| compound | space group | case | theory | remark | defect formation enthalpy ΔHf [eV] |
|---|---|---|---|---|---|
| WVN2 | Imm2 | neutral missing W atom, relative to the pure elements, supercell of 32 atoms | optB86b-vdW | doubtful: it includes the strain energy of another functional's geometry | 0.29 |
| Al4CuPt | P4/mmm | neutral Pt interstitial, relative to the pure elements, supercell of 24 atoms | GGA-PBE | doubtful: it includes the strain energy of another functional's geometry | -2.03 |
| In5AlSb6 | Pm | neutral Li interstitial, 24-atom cell, from the pure elements | MACE-MPA-0 (machine-learned potential) | - | -0.22 |
| delta′-niobium(III) nitride | P63/mmc | neutral missing Nb atom, N-rich case, periodic cell with 36 atoms | GGA-PBE | doubtful: it includes the strain energy of another functional's geometry | -0.94 |
| CdCr6Ge | Pm-3 | neutral antisite Ge on the Cd sublattice, relative to the pure elements, supercell of 32 atoms | GGA-PBE | doubtful: it includes the strain energy of another functional's geometry | -2.91 |
| NbSiC2 | R3m | neutral missing C atom (3-fold site), relative to the pure elements, supercell of 28 atoms | GGA-PBE | - | 1.43 |
| PtNi3Ge2Si2 | Pm | neutral Pt interstitial, 32-atom cell, from the pure elements | MACE-MPA-0 (machine-learned potential) | - | 0.47 |
| Zn2MgO3 | P21 | neutral missing Mg atom, relative to the pure elements, supercell of 24 atoms | GGA-PBEsol | doubtful: it includes the strain energy of another functional's geometry | 8.38 |
| ZrHf3C4 | R-3m | neutral missing C atom (next to 3 Hf and 3 Zr), relative to the pure elements, supercell of 32 atoms | r²SCAN | doubtful: it includes the strain energy of another functional's geometry | 1.77 |
| ZrTiN2 | P3m1 | neutral Zr vacancy, 36-atom cell, from the pure elements | r²SCAN | - | 3.57 |
| pseudocubic cadmium indium selenide | - | neutral missing Se atom, relative to the pure elements, supercell of 28 atoms | SevenNet-l3i5 (machine-learned potential) | - | 2.02 |
| GaAlAs2 | P3m1 | neutral Al vacancy (site 1 of 2), under +2.4% of biaxial strain in the (0001) plane, 32-atom cell, from the pure elements | PBEsol+D3 | doubtful: it includes the strain energy of another functional's geometry | 3.90 |
| Sn2Si4C5Ge | P3m1 | neutral missing Sn atom (site 2 of 2), relative to the pure elements, supercell of 36 atoms | r²SCAN | - | 3.60 |
| W2NbTaSe8 | P-6m2 | neutral missing W atom, relative to the pure elements, supercell of 36 atoms | PBE+D3(BJ) | - | 4.93 |
| MoW2N3 | R32 | neutral W vacancy, 24-atom cell, from the pure elements | GGA-PBE | - | -2.13 |
| PdTe2 | Pa-3 | neutral Te vacancy, 24-atom cell, Te-rich | PET-OMat-S (machine-learned potential) | - | 0.86 |
| W2S3Se | R3m | neutral W vacancy (next to 3 S and 3 Se), 24-atom cell, from the pure elements | revTPSS | doubtful: it includes the strain energy of another functional's geometry | 5.52 |
| Ag7CuO4 | R-3m | neutral antisite Cu on the Ag sublattice (site 2 of 3), relative to the pure elements, supercell of 24 atoms | GGA-PBE | - | -0.23 |
| zinc telluride | Imm2 | neutral missing Te atom, biaxially strained by -3% in the (110) plane, supercell of 32 atoms, tellurium-rich | DFT-LDA | doubtful: it includes the strain energy of another functional's geometry | 3.18 |
| InAs | P3m1 | neutral As-on-In antisite, 36-atom cell, As-rich | DFT-LDA | doubtful: it includes the strain energy of another functional's geometry | 1.20 |
| Cd2Mg5O7 | C2/m | neutral missing O atom (site 3 of 4), relative to the pure elements, supercell of 42 atoms | AM05 | doubtful: it includes the strain energy of another functional's geometry | 5.35 |
| B3P2As | I-4m2 | neutral missing B atom (next to 2 As and 2 P), relative to the pure elements, supercell of 30 atoms | r²SCAN | - | 3.51 |
| ZnCd3S4 | P3m1 | neutral missing Cd atom (site 2 of 3), relative to the pure elements, supercell of 32 atoms | revPBE | doubtful: it includes the strain energy of another functional's geometry | 3.37 |
| HfO2 | P42/nmc | neutral O vacancy, under +2.25% of biaxial strain in the (001) plane, 24-atom cell, Hf-rich | GGA-PBE | doubtful: it includes the strain energy of another functional's geometry | 0.82 |
| NbTaN | P31m | neutral missing Ta atom, relative to the pure elements, supercell of 27 atoms | GGA-PBEsol | - | 3.08 |
| boron subphosphide | R-3m | neutral missing B atom (next to 5 B and 1 P), P-rich case, periodic cell with 28 atoms | r²SCAN | doubtful: it includes the strain energy of another functional's geometry | 4.82 |
| Ag7Au | Pmm2 | neutral missing Ag atom (site 1 of 7), Ag-rich case, periodic cell with 32 atoms | GGA-PBE | doubtful: it includes the strain energy of another functional's geometry | 0.69 |
| FeSi-type cobalt monogermanide | - | neutral missing Ge atom, Ge-rich case, periodic cell with 32 atoms | GGA-PBE | doubtful: it includes the strain energy of another functional's geometry | 1.42 |
| Sc2YN3 | P2/m | neutral antisite Y on the Sc sublattice (site 1 of 3), relative to the pure elements, supercell of 24 atoms | GGA-PBEsol | - | 0.42 |
| GaInAl2O6 | P-3m1 | neutral missing O atom (next to 3 Al), relative to the pure elements, supercell of 30 atoms | GGA-PBE | - | 6.05 |
| Mo4Se3S5 | Cm | neutral Mo vacancy (site 1 of 4), 24-atom cell, from the pure elements | PBE+D3(BJ) | - | 5.57 |
| rhombohedral BiFeO3 | R3c | neutral Bi-on-Fe antisite, 30-atom cell, from the pure elements | r²SCAN | - | 3.30 |